MgRhSi2 (Cmcm), (010) surface plane, 4.5 Å thick by HSE06 -> average DOS within approximately ±0.2 eV of the Fermi level 0.621 states/eV per atom
Y3Cu2Al (P4/mmm), (110) surface, 4.9 Å film by PBEsol -> average DOS within approximately ±0.2 eV of the Fermi level 1.214 states/eV per atom
TiW3 (Immm) by MS-B86bl -> average DOS within approximately ±0.2 eV of the Fermi level 0.726 states/eV per atom, mean Fermi velocity ⟨vF⟩ 4.502 10⁵ m/s
Cu8Sb (I4/mmm), (110) surface plane, 11.0 Å thick by MS1 -> average DOS within approximately ±0.2 eV of the Fermi level 0.306 states/eV per atom
Nb5Se2 (I4/mmm) by r2SCAN -> average DOS within approximately ±0.2 eV of the Fermi level 0.712 states/eV per atom
Sn2Ge3C (Imm2) by r2SCAN -> average DOS within approximately ±0.2 eV of the Fermi level 0.111 states/eV per atom
Bf-TiB, (100) surface plane, 9.8 Å thick by PBEsol -> average DOS within approximately ±0.2 eV of the Fermi level 0.543 states/eV per atom
Sc8InS4 (I4/m), (101) surface, 6.9 Å film by r2SCAN -> average DOS within approximately ±0.2 eV of the Fermi level 0.779 states/eV per atom
AuCu3Al2 (I41/amd), (001) surface plane, 23.0 Å thick by PBEsol (remark: doubtful) -> average DOS within approximately ±0.2 eV of the Fermi level 0.257 states/eV per atom
Sc2NiAs, thin film exposing the (010) face, ca. 9 Å thick, in the ordered crystal's own setting by PBEsol (remark: doubtful: the cells may be in different spin or electronic states, so their differences needn't come from the stated change) -> average DOS within approximately ±0.2 eV of the Fermi level 1.008 states/eV per atom
Ho2SbO2 (I4/mmm) by r2SCAN -> average DOS within approximately ±0.2 eV of the Fermi level 1.804 states/eV per atom, spin polarization P close to the Fermi level -93.31 %, maximum local spin moment 3.769 μB
AgInBi (Immm), (001) surface plane, 11.7 Å thick by HSE06 (remark: doubtful) -> average DOS within approximately ±0.2 eV of the Fermi level 0.491 states/eV per atom
Au2AgCuIn (R3m), (11-20) surface plane, 5.9 Å thick by PBEsol (remark: doubtful) -> average DOS within approximately ±0.2 eV of the Fermi level 0.374 states/eV per atom
Ca3La4, thin film exposing the (101) face, roughly 11 Å in thickness, corresponding to a {771} face of the cubic parent by r2SCAN -> average DOS within approximately ±0.2 eV of the Fermi level 1.304 states/eV per atom
Sc2AsSe (R-3m) by PBEsol -> average DOS within approximately ±0.2 eV of the Fermi level 0.407 states/eV per atom, mean Fermi velocity ⟨vF⟩ 5.788 10⁵ m/s, polycrystalline shear modulus in the Voigt-Reuss-Hill approximation 56.96 GPa, modulus of elasticity (Hill average) 141.0 GPa, elastic constant C11 163.3 GPa, elastic constant C12 46.40 GPa
CdSn4Te5 (I4) by PBEsol -> average DOS within approximately ±0.2 eV of the Fermi level 0.129 states/eV per atom, polycrystalline shear modulus in the Voigt-Reuss-Hill approximation 24.37 GPa, modulus of elasticity (Hill average) 62.60 GPa, elastic constant C11 105.6 GPa, elastic constant C12 33.05 GPa, elastic constant C13 9.01 GPa
Hf2NbGa (P4/mmm), (110) surface plane, 4.9 Å thick by BEEF-vdW -> average DOS within approximately ±0.2 eV of the Fermi level 1.202 states/eV per atom
RhPt2Al3 (P4/mmm), (110) surface plane, 10.3 Å thick by r²SCAN+SOC -> average DOS within approximately ±0.2 eV of the Fermi level 0.300 states/eV per atom
Zr3Ru2Si4 (C2/m), (010) surface plane, 4.0 Å thick by HSE12 -> average DOS within approximately ±0.2 eV of the Fermi level 0.400 states/eV per atom
BaAg2Zn2 (I4/mmm), (100) surface plane, 4.7 Å thick by PBEsol (remark: doubtful) -> average DOS within approximately ±0.2 eV of the Fermi level 0.478 states/eV per atom
Cu2SiSe4 (I-42m) by HSE06 -> average DOS within approximately ±0.2 eV of the Fermi level 0.681 states/eV per atom
Ba4Sr4Ca5 (I4/m), (101) surface, 16.5 Å film by PBEsol -> average DOS within approximately ±0.2 eV of the Fermi level 1.531 states/eV per atom
Ca2Pd2Bi (C2/c), (010) surface plane, 11.3 Å thick by r2SCAN -> average DOS within approximately ±0.2 eV of the Fermi level 0.395 states/eV per atom
Mn2TiS4 (Cm) by GAM -> average DOS within approximately ±0.2 eV of the Fermi level 0.508 states/eV per atom, spin polarization P close to the Fermi level 5.39 %, maximum local spin moment 3.450 μB
Ti3WRu2, thin film exposing the (110) face, thickness ≈ 9 Å, Co substituted for the outermost Ru by PBEsol -> average DOS within approximately ±0.2 eV of the Fermi level 1.177 states/eV per atom, spin polarization P close to the Fermi level 0.15 %, maximum local spin moment 0.019 μB
Sc6SiSe3S2 (C2/m), (010) surface plane, 5.6 Å thick by HSEsol -> average DOS within approximately ±0.2 eV of the Fermi level 0.308 states/eV per atom
TiFe2Co5 (I4/mmm), (100) surface, 3.9 Å film by PBEsol (remark: doubtful) -> average DOS within approximately ±0.2 eV of the Fermi level 0.961 states/eV per atom, spin polarization P close to the Fermi level -52.53 %, maximum local spin moment 2.861 μB
CaCuBi (F-43m), (110) surface plane, 11.6 Å thick by r2SCAN -> average DOS within approximately ±0.2 eV of the Fermi level 0.066 states/eV per atom
YNi2Ga (R-3m) by r²SCAN-L -> average DOS within approximately ±0.2 eV of the Fermi level 0.610 states/eV per atom, mean Fermi velocity ⟨vF⟩ 4.888 10⁵ m/s
Ti3FeIr2 (P4/mmm), (101) surface plane, 11.2 Å thick by BLYP -> average DOS within approximately ±0.2 eV of the Fermi level 0.774 states/eV per atom
AuCu4 (I4/mmm), (101) surface plane, 10.7 Å thick by PBEsol -> average DOS within approximately ±0.2 eV of the Fermi level 0.316 states/eV per atom
La2Zn2In (P4/mbm), (100) surface plane, 14.4 Å thick by r²SCAN+SOC -> average DOS within approximately ±0.2 eV of the Fermi level 0.817 states/eV per atom